Relaxed structures from a DFT study of N on O's site next to interstitial H in In2O3 (Ia-3)

They can include metastable forms and reference structures, such as a clean host or a free molecule. Learned potentials proposed many of the starting structures, and made any amorphous part.

A periodic cell (HIn64NO95, charge +1, net moment 1 μB), relaxed in HSE06:
161
Lattice="0 -10.157 -10.157 0 -10.157 10.157 -10.157 0 10.157" pbc="T T T"
In -2.176 -10.155 -7.618
O -0.95 -11.592 -6.407
O -1.415 -8.818 -6.051
In -2.514 -12.355 -5.068
In 0.001 -5.092 -5.069
In -5.024 -10.154 -5.006
O -1.414 -13.895 -4.083
O -3.634 -8.805 -4.083
O -4.077 -11.593 -3.718
O -0.968 -6.505 -3.735
O -1.324 -11.13 -3.632
In -2.198 -15.238 -2.533
In -2.881 -10.172 -2.523
In -2.191 -5.075 -2.542
In -5.086 -12.703 -2.193
In -0.001 -7.61 -2.192
O -3.741 -14.269 -1.426
O -6.425 -11.133 -1.439
O -1.36 -9.17 -1.433
O -0.97 -3.642 -1.351
O -0.971 -13.804 -1.334
O -4.11 -8.74 -1.333
O -1.408 -16.581 -0.995
O -3.675 -11.498 -0.965
O -1.424 -6.413 -0.973
In -2.574 -13.049 -0.008
In -7.623 -12.349 -0.011
In -5.099 -10.155 0.001
In -0.095 -10.163 -0.035
In -2.576 -7.937 -0.02
In -5.067 -5.087 0.001
In -2.528 -2.875 -0.002
O -3.651 -16.576 0.955
O -1.468 -11.505 0.964
O -6.524 -8.808 0.965
O -3.661 -6.408 0.985
O -1.416 -1.341 0.974
O -0.957 -18.887 1.327
O -4.128 -13.825 1.344
O -6.066 -11.573 1.337
O -1.002 -8.709 1.328
O -4.121 -3.629 1.338
O -1.374 -14.3 1.397
O -8.824 -11.124 1.405
O -3.754 -9.167 1.42
O -6.43 -6.035 1.416
O -1.349 -4.116 1.42
In -5.104 -7.612 2.203
In 0.001 -2.548 2.199
In -0.129 -12.788 2.252
In -2.898 -15.244 2.54
In -7.294 -10.155 2.536
In -2.245 -10.164 2.531
In -2.935 -5.034 2.533
In -0.253 -7.363 2.781
In -5.105 -12.696 2.872
In -10.154 -7.613 2.878
In -5.048 -2.564 2.918
O -4.109 -16.659 3.741
O -1.345 -16.203 3.653
O -6.435 -14.283 3.665
O -9.185 -13.877 3.743
O -1.097 -11.632 3.735
O -3.783 -11.118 3.651
O -8.824 -9.19 3.67
O -6.069 -8.736 3.735
O -4.116 -6.499 3.737
O -1.42 -5.935 3.716
O -6.427 -4.104 3.659
O -3.725 -0.95 3.66
O -3.673 -13.891 4.094
O -6.533 -11.507 4.104
O -1.332 -8.769 4.055
O -8.736 -6.425 4.101
O -3.66 -3.729 4.131
In -0.019 -10.246 4.997
In -2.524 -17.431 5.076
In -10.151 -15.23 5.119
In -5.06 -15.211 5.083
In -7.62 -13.04 5.09
In -2.589 -12.373 5.098
In -10.151 -10.155 5.097
In -5.104 -10.158 5.072
In -7.623 -7.961 5.082
In -2.556 -7.278 5.095
In -5.083 -5.089 5.091
In -7.608 -2.901 5.079
O -1.431 -13.899 6.049
O -3.648 -8.825 6.023
O -6.479 -16.519 6.079
O -8.732 -11.51 6.115
O -6.502 -6.425 6.053
O -6.043 -13.796 6.424
O -4.111 -11.566 6.421
O -9.176 -8.741 6.449
O -0.956 -6.519 6.407
O -6.047 -3.663 6.422
O -6.395 -19.312 6.531
O -3.728 -16.2 6.496
O -8.807 -14.27 6.509
O -1.334 -11.13 6.475
O -6.416 -9.187 6.513
O -3.73 -6.058 6.506
O -8.815 -4.109 6.503
In -5.038 -17.75 7.305
In -10.153 -12.693 7.305
In -0.003 -12.7 7.257
In -5.078 -7.62 7.271
In -7.263 -15.219 7.634
In -7.952 -10.144 7.646
In -2.861 -10.15 7.593
In -7.276 -5.084 7.617
In -10.147 -17.791 7.919
In -5.05 -12.701 7.95
O -8.811 -16.204 8.721
O -3.727 -14.263 8.743
O -6.41 -11.139 8.742
O -1.322 -9.185 8.709
O -8.811 -6.062 8.734
O -6.042 -16.654 8.821
O -4.075 -8.727 8.794
O -6.052 -6.514 8.817
O -9.183 -1.418 8.784
O -9.169 -11.584 8.932
O -8.731 -18.963 9.101
O -6.476 -13.911 9.179
O -3.64 -11.496 9.171
O -8.753 -8.839 9.238
O -6.51 -3.743 9.184
In -7.623 -17.43 10.142
In -10.156 -15.233 10.137
In -7.57 -12.409 10.117
In -5.035 -10.146 10.106
In -2.517 -7.955 10.147
In -5.088 -5.08 10.145
In -10.152 -5.044 10.122
In -7.617 -7.283 10.15
O -8.766 -13.797 11.148
O -6.432 -8.815 11.115
O -8.736 -3.727 11.131
O -9.185 -16.624 11.488
O -6.09 -11.62 11.483
O -9.211 -6.468 11.478
O -3.736 -9.192 11.583
O -6.437 -6.066 11.57
O -9.095 -11.004 11.932
In -5.045 -7.577 12.336
H -9.277 -9.21 12.593
In -7.966 -15.228 12.697
In -6.894 -10.153 12.736
In -7.957 -5.084 12.684
N -8.958 -10.057 13.049
O -9.199 -13.825 13.902
O -6.079 -8.652 13.962
O -8.798 -6.605 14.197
O -6.395 -11.511 14.324
In -7.549 -7.868 15.338
O -8.728 -11.507 16.158
O -9.163 -8.776 16.404
In -7.955 -10.18 17.737
In -10.151 -10.16 20.293

A periodic cell (HIn64NO95, charge +2), relaxed in HSE06:
161
Lattice="0 -10.157 -10.157 0 -10.157 10.157 -10.157 0 10.157" pbc="T T T"
In -2.21 -10.156 -7.644
In -0.014 -7.603 -7.286
O -0.969 -11.586 -6.43
O -1.436 -8.807 -6.08
In -2.545 -12.345 -5.096
In -5.061 -10.157 -5.067
In -0.004 -10.116 -5.123
O -3.654 -8.813 -4.117
O -1.429 -13.899 -3.987
O -4.087 -11.582 -3.738
O -1.333 -11.104 -3.713
O -0.977 -6.513 -3.732
In -2.256 -15.324 -2.609
In -2.896 -10.152 -2.561
In -2.196 -5.086 -2.536
In -5.056 -12.689 -2.193
In -0.011 -7.637 -2.204
O -1.374 -9.183 -1.456
O -3.569 -14.226 -1.4
O -6.416 -11.134 -1.427
O -4.111 -8.735 -1.348
O -0.966 -3.667 -1.333
O -1.394 -16.433 -0.991
O -0.457 -13.237 -0.969
O -3.651 -11.488 -0.97
O -1.412 -6.436 -0.973
In -0.148 -10.245 -0.066
In -7.606 -12.355 -0.004
In -5.086 -10.145 -0.005
In -2.55 -7.957 -0.002
In -5.059 -5.1 -0.009
In 0.001 -5.09 -0.007
In -2.542 -2.88 -0.005
In -2.577 -12.988 0.082
O -3.645 -16.584 0.95
O -1.428 -1.329 0.948
O -6.504 -8.813 0.964
O -3.647 -6.413 0.968
O -1.498 -11.516 1.103
O -0.987 -18.869 1.323
O -6.042 -11.578 1.337
O -0.967 -8.772 1.324
O -4.119 -3.643 1.341
O -1.365 -14.301 1.397
O -4.123 -13.835 1.351
O -8.816 -11.131 1.413
O -3.742 -9.172 1.422
O -6.414 -6.042 1.423
O -1.342 -4.103 1.416
In -5.081 -7.612 2.187
In -0.093 -12.788 2.295
In -7.276 -10.158 2.524
In -2.88 -5.068 2.531
In -2.895 -15.252 2.551
In -2.234 -10.137 2.578
In -5.084 -12.698 2.883
In -0.005 -7.616 2.861
In -5.087 -2.55 2.875
O -6.419 -14.277 3.639
O -8.816 -9.171 3.635
O -3.75 -0.974 3.631
O -4.106 -16.662 3.721
O -1.34 -16.194 3.662
O -9.194 -13.818 3.731
O -3.744 -11.138 3.669
O -6.048 -8.736 3.72
O -4.109 -6.491 3.723
O -1.343 -6.046 3.653
O -6.418 -4.092 3.679
O -0.981 -11.576 3.795
O -3.656 -13.892 4.107
O -6.505 -11.499 4.099
O -1.404 -8.812 4.098
O -8.745 -6.419 4.109
O -3.635 -3.739 4.118
In -7.593 -13.05 5.045
In -7.603 -7.938 5.037
In -2.553 -7.293 5.038
In -2.54 -17.427 5.073
In -5.073 -15.244 5.067
In -2.549 -12.361 5.111
In -5.068 -10.156 5.056
In -0.015 -10.152 5.128
In -10.155 -5.088 5.117
In -5.088 -5.075 5.066
In -7.616 -2.878 5.114
O -6.501 -16.582 6.036
O -3.646 -8.817 6.036
O -6.504 -6.414 6.041
O -1.42 -13.893 6.071
O -8.677 -11.446 6.063
O -6.052 -13.822 6.405
O -4.121 -11.57 6.429
O -9.172 -8.71 6.395
O -0.981 -6.517 6.397
O -6.027 -3.659 6.437
O -6.421 -19.346 6.49
O -3.738 -16.209 6.493
O -8.81 -14.266 6.452
O -1.351 -11.124 6.545
O -6.385 -9.158 6.463
O -3.767 -6.073 6.471
O -8.803 -4.11 6.545
In -10.112 -12.651 7.09
In -5.077 -17.777 7.268
In -5.079 -7.619 7.259
In -7.9 -10.073 7.534
In -7.264 -15.253 7.588
In -2.895 -10.145 7.624
In -7.261 -5.091 7.627
In -5.077 -12.718 7.94
In -10.138 -17.742 7.959
O -8.812 -16.158 8.742
O -3.727 -14.264 8.735
O -6.552 -11.173 8.714
O -1.358 -9.111 8.73
O -8.797 -6.123 8.737
O -6.053 -16.669 8.805
O -4.131 -8.745 8.805
O -6.036 -6.508 8.812
O -9.183 -1.404 8.821
N -9.581 -12.083 9.1
O -8.742 -18.944 9.175
O -6.474 -13.942 9.159
O -3.719 -11.505 9.188
O -8.761 -8.971 9.168
O -6.437 -3.741 9.187
In -7.634 -12.494 10.1
In -5.122 -10.174 10.134
In -2.542 -7.944 10.141
In -7.633 -7.318 10.147
In -10.155 -20.295 10.151
In -7.603 -17.427 10.157
In -10.088 -15.213 10.213
In -5.066 -5.092 10.157
O -6.514 -8.839 11.118
O -8.723 -3.749 11.109
O -8.715 -13.864 11.282
O -9.165 -16.653 11.505
O -6.181 -11.617 11.47
O -9.184 -6.52 11.483
O -3.764 -9.2 11.553
O -6.421 -6.08 11.561
O -9.025 -10.973 11.871
In -5.067 -7.616 12.335
In -10.155 -2.54 12.333
H -9.41 -10.353 12.524
In -7.935 -15.252 12.749
In -7.153 -10.143 12.74
In -7.954 -5.09 12.675
O -8.82 -9.223 13.785
O -6.028 -8.719 13.899
O -9.196 -13.827 13.961
O -8.735 -6.443 14.242
O -6.473 -11.505 14.278
In -7.618 -7.964 15.234
In -10.146 -5.104 15.215
O -8.735 -11.494 16.22
O -9.18 -8.719 16.573
In -10.155 -12.697 17.452
In -7.954 -10.152 17.78

A periodic cell (HIn64NO95), relaxed in HSE06:
161
Lattice="0 -10.157 -10.157 0 -10.157 10.157 -10.157 0 10.157" pbc="T T T"
In -2.194 -10.162 -7.617
In 0.001 -7.616 -7.272
O -0.982 -11.581 -6.427
O -1.426 -8.815 -6.052
In -0.001 -15.229 -5.065
In -2.528 -12.359 -5.073
In -5.06 -10.163 -5.06
In -0.001 -10.161 -5.076
O -1.405 -13.884 -4.088
O -3.659 -8.812 -4.107
O -4.11 -11.587 -3.735
O -1.356 -11.123 -3.664
O -0.968 -6.496 -3.728
In -2.198 -15.24 -2.538
In -2.891 -10.161 -2.546
In -2.186 -5.08 -2.537
In -0.001 -17.771 -2.188
In -5.083 -12.697 -2.192
O -3.754 -14.273 -1.426
O -6.422 -11.125 -1.421
O -1.383 -9.145 -1.449
O -1.005 -13.852 -1.327
O -4.12 -8.739 -1.342
O -0.964 -3.651 -1.343
O -1.419 -16.594 -0.969
O -3.659 -11.501 -0.972
O -1.418 -6.412 -0.96
In -0.069 -10.2 -0.109
In -2.559 -13.058 -0.007
In -7.617 -12.349 0.004
In -10.153 -10.156 0.003
In -5.081 -10.153 0
In -2.541 -7.957 -0.002
In -5.063 -5.096 -0.005
In -2.525 -2.883 0.004
O -3.661 -16.59 0.966
O -1.454 -11.539 0.999
O -6.501 -8.809 0.977
O -3.653 -6.42 0.979
O -1.408 -1.342 0.974
O -0.973 -18.89 1.345
O -4.117 -13.829 1.345
O -6.044 -11.575 1.341
O -0.955 -8.78 1.332
O -4.116 -3.647 1.341
O -1.363 -14.311 1.422
O -8.808 -11.124 1.422
O -3.736 -9.175 1.419
O -6.422 -6.041 1.422
O -1.349 -4.105 1.426
In -0.086 -12.781 2.229
In -5.085 -7.616 2.203
In -2.899 -15.253 2.546
In -7.273 -10.156 2.546
In -2.213 -10.162 2.535
In -2.887 -5.071 2.545
In -5.078 -12.697 2.882
In -0.017 -7.601 2.876
In -5.09 -2.551 2.876
O -8.817 -9.18 3.65
O -3.749 -0.977 3.644
O -4.108 -16.661 3.735
O -1.345 -16.209 3.666
O -6.422 -14.27 3.654
O -9.191 -13.828 3.73
O -0.972 -11.571 3.748
O -3.737 -11.128 3.659
O -6.051 -8.736 3.743
O -4.112 -6.496 3.736
O -1.35 -6.044 3.663
O -6.43 -4.103 3.665
O -3.653 -13.893 4.104
O -6.488 -11.506 4.1
O -1.416 -8.809 4.102
O -8.734 -6.423 4.109
O -3.661 -3.735 4.113
In -2.533 -17.433 5.083
In -5.074 -15.235 5.076
In -7.621 -13.042 5.074
In -2.539 -12.352 5.081
In -5.089 -10.161 5.087
In -0.012 -10.145 5.107
In -7.628 -7.971 5.09
In -2.544 -7.273 5.082
In -10.154 -5.089 5.092
In -5.081 -5.08 5.086
In -7.623 -2.882 5.083
O -6.491 -16.585 6.044
O -8.742 -11.504 5.983
O -3.661 -8.816 6.047
O -1.419 -13.889 6.052
O -6.502 -6.423 6.052
O -6.035 -13.818 6.411
O -4.087 -11.579 6.413
O -9.192 -8.731 6.423
O -0.973 -6.506 6.423
O -6.053 -3.655 6.423
O -6.425 -19.347 6.494
O -3.73 -16.208 6.498
O -8.801 -14.277 6.495
O -1.337 -11.125 6.507
O -6.437 -9.193 6.509
O -3.737 -6.053 6.501
O -8.812 -4.102 6.501
In -5.075 -17.777 7.273
In -10.129 -12.678 7.324
In -5.089 -7.626 7.274
In -7.266 -15.248 7.601
In -7.978 -10.184 7.641
In -2.879 -10.154 7.619
In -7.272 -5.075 7.62
In -5.038 -12.712 7.941
In -10.141 -7.601 7.968
O -8.808 -16.2 8.741
O -3.718 -14.272 8.741
O -6.318 -11.136 8.687
O -1.335 -9.192 8.735
O -8.813 -6.013 8.741
O -6.048 -16.672 8.811
O -4.1 -8.734 8.81
O -6.053 -6.503 8.816
O -9.182 -1.416 8.812
N -9.148 -11.568 8.855
O -8.733 -18.965 9.187
O -6.464 -13.939 9.161
O -3.62 -11.504 9.189
O -8.754 -8.754 9.207
O -6.503 -3.731 9.189
In -7.606 -12.416 10.026
In -5.074 -10.173 10.133
In -7.615 -17.427 10.159
In -10.155 -15.234 10.151
In -2.537 -7.971 10.153
In -7.627 -7.265 10.163
In -10.155 -5.066 10.159
In -5.088 -5.084 10.154
O -6.483 -8.823 11.131
O -8.735 -3.728 11.133
O -8.748 -13.832 11.168
O -9.185 -16.638 11.501
O -6.165 -11.611 11.475
O -9.197 -6.486 11.511
O -3.743 -9.209 11.571
O -6.429 -6.058 11.579
O -9.009 -10.958 11.897
In -5.065 -7.612 12.34
In -10.153 -2.537 12.358
H -9.418 -10.349 12.54
In -7.962 -15.23 12.701
In -7.144 -10.131 12.73
In -7.967 -5.079 12.701
O -8.812 -9.201 13.795
O -9.2 -13.826 13.91
O -6.023 -8.715 13.911
O -6.479 -11.501 14.274
O -8.743 -6.436 14.269
In -7.62 -7.957 15.243
O -8.733 -11.493 16.203
O -9.183 -8.73 16.579
In -10.153 -12.696 17.433
In -7.959 -10.156 17.779

A periodic cell (HIn64NO95, charge +1, net moment 1 μB), relaxed in HSE06:
161
Lattice="0 -10.157 -10.157 0 -10.157 10.157 -10.157 0 10.157" pbc="T T T"
In -2.192 -10.154 -7.62
In -0.003 -7.614 -7.269
O -0.972 -11.574 -6.424
O -1.428 -8.815 -6.042
In -2.529 -12.356 -5.091
In 0.001 -10.155 -5.074
O -1.421 -13.89 -4.106
O -3.684 -8.812 -4.104
O -4.081 -11.582 -3.748
O -1.337 -11.126 -3.655
O -0.97 -6.499 -3.735
In -2.185 -15.244 -2.545
In -2.864 -10.145 -2.547
In -2.188 -5.07 -2.543
In -5.016 -12.802 -2.258
H -5.659 -10.377 -2.295
In -0.017 -17.76 -2.187
N -6.152 -10.981 -1.632
O -3.724 -14.285 -1.411
O -1.34 -9.18 -1.42
O -0.978 -13.816 -1.343
O -4.087 -8.723 -1.338
O -0.948 -3.634 -1.341
O -1.426 -16.582 -0.966
O -3.692 -11.496 -0.967
O -1.417 -6.411 -0.976
In -0.002 -15.236 0.002
In -2.54 -13.053 0.011
In -10.146 -10.153 0.017
In -2.525 -7.941 0.004
In -0.006 -5.087 0.004
In -2.539 -2.878 -0.004
In -7.632 -12.41 0.061
In -5.035 -10.11 0.091
O -3.661 -16.579 0.974
O -1.44 -11.498 0.955
O -6.509 -8.803 0.994
O -3.66 -6.416 0.973
O -1.406 -1.344 0.962
O -0.967 -18.893 1.347
O -4.119 -13.813 1.341
O -6.068 -11.585 1.301
O -0.974 -8.74 1.341
O -4.105 -3.652 1.339
O -1.35 -14.267 1.423
O -8.813 -11.143 1.425
O -6.425 -6.04 1.417
O -1.348 -4.108 1.417
O -3.727 -9.156 1.453
In -0.004 -12.699 2.188
In -5.093 -7.591 2.212
In -0.017 -2.551 2.209
In -2.888 -15.24 2.543
In -7.287 -10.15 2.55
In -2.194 -10.161 2.541
In -2.883 -5.074 2.539
In -5.084 -12.702 2.884
In -0.009 -7.617 2.88
In -5.081 -2.545 2.877
O -3.744 -11.132 3.645
O -6.426 -4.109 3.65
O -3.733 -0.975 3.644
O -4.113 -16.661 3.737
O -1.348 -16.208 3.657
O -6.427 -14.268 3.657
O -9.191 -13.817 3.74
O -0.985 -11.585 3.726
O -8.822 -9.186 3.658
O -6.053 -8.736 3.74
O -4.105 -6.499 3.737
O -1.347 -6.049 3.659
O -3.661 -13.895 4.105
O -6.501 -11.504 4.086
O -1.429 -8.813 4.101
O -8.737 -6.422 4.107
O -3.66 -3.736 4.105
In -2.541 -17.429 5.078
In -5.081 -15.237 5.076
In -0.002 -15.238 5.073
In -7.62 -13.042 5.078
In -2.547 -12.358 5.079
In -5.078 -10.156 5.077
In -0.024 -10.161 5.053
In -7.621 -7.965 5.082
In -2.542 -7.274 5.08
In -5.083 -5.095 5.062
In -0.005 -5.077 5.08
In -7.621 -2.888 5.065
O -1.418 -13.893 6.047
O -8.732 -11.502 6.046
O -6.496 -16.6 6.053
O -3.653 -8.816 6.051
O -6.501 -6.433 6.05
O -6.05 -13.822 6.42
O -4.106 -11.58 6.417
O -9.184 -8.738 6.423
O -0.973 -6.499 6.422
O -6.051 -3.693 6.402
O -6.443 -19.373 6.528
O -3.73 -16.2 6.496
O -8.814 -14.269 6.501
O -1.335 -11.132 6.508
O -6.418 -9.192 6.5
O -3.737 -6.047 6.5
O -8.808 -4.104 6.492
In -5.063 -17.747 7.283
In -10.153 -12.697 7.275
In -5.077 -7.619 7.275
In -7.276 -15.234 7.619
In -7.959 -10.159 7.618
In -2.883 -10.159 7.619
In -7.282 -5.09 7.609
In -5.079 -12.696 7.959
In -10.151 -7.615 7.958
O -8.816 -16.211 8.737
O -3.725 -14.261 8.733
O -6.421 -11.129 8.738
O -1.329 -9.201 8.742
O -8.813 -6.044 8.739
O -6.05 -16.654 8.816
O -9.187 -11.577 8.813
O -4.104 -8.733 8.815
O -6.051 -6.481 8.814
O -9.059 -1.429 8.81
O -8.738 -18.973 9.181
O -6.497 -13.892 9.184
O -3.659 -11.498 9.185
O -8.734 -8.811 9.185
O -6.497 -3.693 9.179
In -7.618 -17.422 10.159
In -5.075 -15.227 10.156
In -7.619 -12.353 10.155
In -10.155 -10.156 10.153
In -5.081 -10.158 10.158
In -2.542 -7.966 10.161
In -7.62 -7.276 10.16
In -5.088 -5.084 10.171
O -8.742 -13.892 11.123
O -6.499 -8.812 11.137
O -8.749 -3.76 11.149
O -9.189 -16.659 11.498
O -6.057 -11.577 11.504
O -9.191 -6.507 11.502
O -8.825 -11.13 11.579
O -3.735 -9.187 11.579
O -6.428 -6.05 11.581
In -5.079 -7.621 12.354
In -7.969 -15.234 12.693
In -7.281 -10.162 12.694
In -7.968 -5.094 12.711
O -8.817 -9.187 13.814
O -9.192 -13.813 13.888
O -6.055 -8.738 13.906
O -6.499 -11.502 14.271
O -8.744 -6.424 14.268
In -5.064 -10.163 15.207
In -7.624 -7.955 15.22
O -8.76 -11.499 16.186
O -9.218 -8.716 16.559
In -10.148 -12.706 17.422
In -8.078 -10.115 17.72
